First-principles data

crystal	system	method	remark	ΔE of dissociation at 0 K [eV]
Ru(C4H6)⁺ formation via neutral loss of C6H6 from Ru(C6H6)(C4H6)⁺ in the gas phase	ligand: butadiene	ωB97M-V//ωB97X-D3(BJ)	not checked against measurements	3.00
Si(SH) + Cl⁺ dissociation channel of isolated SiCl(SH)⁺	-	ωB97M-V//ωB97X-D3(BJ)	not checked against measurements	8.32
dissociation of AsOI⁻ into AsI and O⁻ in the gas phase	-	ωB97M-V//ωB97X-D3(BJ)	not checked against measurements	5.44
the gas-phase dissociation InMe2(OCH2CF3)⁻ → InMe2 + OCH2CF3⁻	-	ωB97M-V//ωB97X-D3(BJ)	not checked against measurements	2.01
SiCl2(NH2)⁺ formation via neutral loss of NH2 from SiCl2(NH2)2⁺ in the gas phase	-	ωB97M-V//ωB97X-D3(BJ)	not checked against measurements	2.25
gas-phase dissociation GaMe3(AsH3)⁻ → GaMe2(AsH3)⁻ + CH3	-	ωB97M-V//ωB97X-D3(BJ)	not checked against measurements; the ion is at best metastable; a dipole-bound anion wouldn't show in this basis	2.27
gas-phase reaction CoO(OH)⁻ → Co(OH)⁻ + O	-	ωB97M-V//ωB97X-D3(BJ)	not checked against measurements; unsure, as CCSD(T) disagrees	5.51
gas-phase Cl-loss channel [PtOCl]⁺ → [PtO]⁺ + Cl	-	ωB97M-V//ωB97X-D3(BJ)	not checked against measurements	2.44
gas-phase dissociation CuCp(NCMe)⁺ → Cu(NCMe)⁺ + Cp	NCMe: acetonitrile	ωB97M-V//ωB97X-D3(BJ)	not checked against measurements	2.19
gas-phase reaction CrOF3⁻ → CrF3⁻ + O	-	ωB97M-V//ωB97X-D3(BJ)	not checked against measurements; unsure, as CCSD(T) disagrees; the double hybrid and the other functionals disagree	5.04
dissociation of V(O)H2⁻ into V(O)H and H⁻ in the gas phase	-	ωB97M-V//ωB97X-D3(BJ)	not checked against measurements	3.65
dissociation of AlCl3(CO)⁻ into AlCl2(CO) and Cl⁻ in the gas phase	-	ωB97M-V//ωB97X-D3(BJ)	not checked against measurements	3.09
gas-phase dissociation BMe3(AsH3)⁻ (in loosely held pieces) → BMe2(AsH3)⁻ (rearranged) + CH3	-	ωB97M-V//ωB97X-D3(BJ)	not checked against measurements	0.81
gas-phase fragmentation of the PtBr2(CO)2⁻ anion to PtBr2(CO)⁻ and neutral CO	-	ωB97M-V//ωB97X-D3(BJ)	not checked against measurements	0.46
the gas-phase dissociation SnCl2(NMe2)2⁺ → SnCl2(NMe2) + NMe2⁺	-	ωB97M-V//ωB97X-D3(BJ)	not checked against measurements; a ground state's spin is unsure; the ion is taken intact, though it has a lower isomer	3.14
gas-phase dissociation (CH2SiH2)3⁺ → C3H11Si3⁺ (SMILES [CH]1[SiH2]C[SiH2]C[SiH2]1) (rearranged) + H	parent molecule: 1,3,5-trisilacyclohexane	ωB97M-V//ωB97X-D3(BJ)	not checked against measurements	0.61
gas-phase dissociation GaCl(NEt2)⁻ → GaCl + NEt2⁻	-	ωB97M-V//ωB97X-D3(BJ)	not checked against measurements	2.46
SiF⁺ formation via neutral loss of NH2 from SiF(NH2)⁺ in the gas phase	-	ωB97M-V//ωB97X-D3(BJ)	not checked against measurements	2.49
gas-phase dissociation FeCpH(CO)2⁺ → FeH(CO)2 + Cp⁺	-	ωB97M-V//ωB97X-D3(BJ)	not checked against measurements; the double hybrid and the other functionals disagree; a ground state's spin is unsure	4.88
gas-phase dissociation PhOMe⁺ → OPh + CH3⁺	parent molecule: anisole	ωB97M-V//ωB97X-D3(BJ)	not checked against measurements	4.40
gas-phase dissociation Zr(NCO)(OMe)3⁻ → Zr(NCO)(OMe)2⁻ + OCH3	-	ωB97M-V//ωB97X-D3(BJ)	not checked against measurements	4.27
gas-phase dissociation GeEt3Cl⁺ → GeEt3 + Cl⁺	-	ωB97M-V//ωB97X-D3(BJ)	not checked against measurements	8.70
dissociation of AgI⁺ into Ag and I⁺ in the gas phase	-	ωB97M-V//ωB97X-D3(BJ)	not checked against measurements; includes a large, rough spin-orbit shift	4.28
gas-phase O-loss channel [GaOI]⁺ → [GaI]⁺ + O	-	ωB97M-V//ωB97X-D3(BJ)	not checked against measurements	2.61
gas-phase dissociation BCl2(OSiMe3)⁻ → BCl2⁻ + OSiMe3	-	ωB97M-V//ωB97X-D3(BJ)	not checked against measurements; the ion is at best metastable; a dipole-bound anion wouldn't show in this basis	4.84
gas-phase dissociation Ta(NtBu)(NEt2)3⁺ → Ta(NtBu)(NEt2)2 + NEt2⁺ (rearranged)	-	ωB97M-V//ωB97X-D3(BJ)	not checked against measurements	2.18
gas-phase dissociation AlCl2(hfac)⁺ → AlCl2⁺ + hfac	hfac: hexafluoroacetylacetonato	ωB97M-V//ωB97X-D3(BJ)	not checked against measurements	3.28
the gas-phase dissociation AcOtBu⁻ (in loosely held pieces) → OtBu⁻ + CH3CO	parent molecule: tert-butyl acetate	ωB97M-V//ωB97X-D3(BJ)	not checked against measurements; the ion is at best metastable	2.20
CF2CHO + F⁺ dissociation channel of isolated CF3CHO⁺	parent molecule: trifluoroacetaldehyde	ωB97M-V//ωB97X-D3(BJ)	not checked against measurements	11.22
gas-phase dissociation AlCpMe2⁻ (rearranged) → AlMe2 + Cp⁻	-	ωB97M-V//ωB97X-D3(BJ)	not checked against measurements; the ion is at best metastable	1.57
dissociation of CoCl(OH)⁻ into Co(OH) and Cl⁻ in the gas phase	-	ωB97M-V//ωB97X-D3(BJ)	not checked against measurements; spin-contaminated	2.73
gas-phase dissociation TiMeF2⁺ → TiMeF + F⁺	-	ωB97M-V//ωB97X-D3(BJ)	not checked against measurements	15.40